According to DFT (r2SCAN), Ga2Al5P4Bi3 (R3m) (remark: metallic, and in good metals electrons carry most of the heat; the lattice part leaves out scattering by electrons, so may be too high) has a minimum optical phonon frequency ω_min at the Γ point (imaginary modes negative) of 26.53 cm^-1, an average lattice thermal conductivity at 300 K of 10.43 W m⁻¹ K⁻¹, a κ_L perpendicular to c at 300 K of 13.54 W m⁻¹ K⁻¹ and an isotopically pure lattice thermal conductivity κ_pure at 300 K, averaged over x, y and z of 10.48 W m⁻¹ K⁻¹.
At the hybrid DFT (HSE06) level, Sc2TiSe4 (Cmmm) (cell parameters taken from Sc2HfSe4) shows a calculated band-gap energy of 0.00 eV.